Simulation summary

Zr(NMe2)4 adsorbed on bare monoclinic HfO2(001), molecular adsorption, coverage 0.95 nm⁻² / HSE06-D3//r2SCAN+rVV10 (remark: not checked against measurements; partly dissociated, with a bond stretched by over 18%; the clean slab may have lower forms) / adsorption energy (negative if bound) -5.26 eV
C2H5-precovered Ru(0001) (3.9 C2H5 per nm²) with adsorbed RuCl2(CO)3, 1.02 nm² surface supercell / rev-vdW-DF2 (remark: this method missed its lab check on clean surfaces) / adsorption energy E_ads (negative = bound) -4.27 eV
adsorbed O3 on clean NiO(100), molecular adsorption, coverage 0.73 nm⁻² / r2SCAN+rVV10 (remark: not checked against measurements; the gap nearly closes, so it's sensitive to the cell and method; no Hubbard U) / adsorption energy (negative if bound) -1.98 eV
Ti(NMe2)4 adsorbed on bare rutile TiO2(110), molecular adsorption, coverage 0.87 nm⁻² / RPBE-D3//r2SCAN+rVV10 (remark: not checked against measurements; partly dissociated, with a bond stretched by over 18%; depends on the slab's thickness; at best metastable, as a reacted form is lower in r2SCAN+rVV10) / adsorption energy (negative if bound) -1.35 eV
EtSH adsorbed on Si(100)-(2×1), with one Br on each dimer atom, molecular adsorption, coverage 0.85 nm⁻² / r2SCAN+rVV10 (remark: not checked against measurements) / adsorption energy (negative if bound) -0.31 eV
AlBrI2 adsorbed on Al-terminated D023-ZrAl3(110) / RPBE//rev-vdW-DF2 (remark: the same calculation in rev-vdW-DF2 missed its lab check; some starts fell apart, so it may be short-lived) / adsorption energy E_ads (negative = bound) -1.56 eV / E_f (vs. Al(s), HBr(g), HI(g), H2(g)) -4.31 eV
Ir(EtCp)(CO)2 adsorbed on Ir(111) precovered with 5.6 NH per nm², 1.61 nm² surface supercell / r2SCAN+rVV10//rev-vdW-DF2 (remark: the same calculation in rev-vdW-DF2 missed its lab check on clean surfaces; the layer rearranges into a higher form than its reference, and a lower one may exist; an adsorbate's ring lies on the surface, and has nearly left its metal; the layer has a lower arrangement that the search missed; the search may have missed a lower arrangement of the layer) / adsorption energy E_ads (negative = bound) -3.30 eV / weakening of adsorption relative to the clean surface (positive if weaker) 0.91 eV
N2/θ-TaN(0001) with a full monolayer of NH on the next-layer N positions, molecular adsorption, coverage 1.12 nm⁻² / rev-vdW-DF2 (remark: not checked against measurements; an idealized termination) / adsorption energy (negative if bound) -0.10 eV